First-principles data

| formula | symmetry | system | method | remark | result |
|---|---|---|---|---|---|
| TiSn3S6Te2 | P3m1 | - | r2SCAN+D3(BJ) | - | D(E) averaged from about 0.4 eV below to about 0.4 eV above E_F 0.247 states/eV per atom |
| V2TiWS8 | Pmm2 | - | vdW-DF2 | - | D(E) averaged from about 0.4 eV below to about 0.4 eV above E_F 0.496 states/eV per atom; spin polarisation in the vicinity of the Fermi level 21.33 %; maximum site-projected spin moment 0.852 μ_B |
| Ni3PdZn8 | Pm-3m | - | LDA (VWN) | doubtful | D(E) averaged from about 0.4 eV below to about 0.4 eV above E_F 0.391 states/eV per atom |
| Hf2Ti2AsSb | I4mm | - | optB88-vdW | - | D(E) averaged from about 0.4 eV below to about 0.4 eV above E_F 0.633 states/eV per atom |
| TaTiB4 | Pmma | 2 + 2 superlattice | r2SCAN | - | D(E) averaged from about 0.4 eV below to about 0.4 eV above E_F 0.230 states/eV per atom |
| BaSrAu4Ag2Zn4 | C2/m | - | HSE06 | - | D(E) averaged from about 0.4 eV below to about 0.4 eV above E_F 0.310 states/eV per atom; ΔE_mix vs. P-3m1 SrAu2AgZn2 and P-3m1 BaAu2AgZn2 3.979 meV atom⁻¹ |
| Au2In7Sn | P1 | - | r2SCAN+SOC | doubtful | D(E) averaged from about 0.4 eV below to about 0.4 eV above E_F 0.356 states/eV per atom |
| La2Y2BiSb | Imma | - | PBEsol | - | D(E) averaged from about 0.4 eV below to about 0.4 eV above E_F 1.124 states/eV per atom; frequency of the highest optical mode at Γ in the computed cell 175.8 cm^-1; ΔE_mix vs. P4/nmm LaYBi and P4/nmm LaYSb 2.180 meV atom⁻¹ |
| CaLaZnIn | Imm2 | - | PBEsol+D3(BJ)+U | - | D(E) averaged from about 0.4 eV below to about 0.4 eV above E_F 0.603 states/eV per atom |
| Ti3MoGa2 | P2/m | - | HSE06 | - | D(E) averaged from about 0.4 eV below to about 0.4 eV above E_F 0.326 states/eV per atom |
| In6As2PSb3 | C2/m | - | rev-vdW-DF2 | - | D(E) averaged from about 0.4 eV below to about 0.4 eV above E_F 0.478 states/eV per atom |
| Zr8AgAuIn2 | C2/m | - | HISS | - | D(E) averaged from about 0.4 eV below to about 0.4 eV above E_F 0.602 states/eV per atom; ΔE_mix vs. Cmmm Zr4AgIn and Cmmm Zr4AuIn 0.709 meV atom⁻¹ |